r2SCAN+rVV10 predicts that a free-standing ZrO2 slab (parent phase: tetragonal P42/nmc, orientation: (100), cation layers: 8) (indexed on a 3.6 × 3.6 × 5.2 Å cell, with 1 × (O replaced by 2 F) on each face per 37 Å² cell) (remark: not checked against measurements; it may have no barrier to the lower form; only metastable) has a relative energy (vs. this slab's lowest-energy structure found) of 6 meV per cation.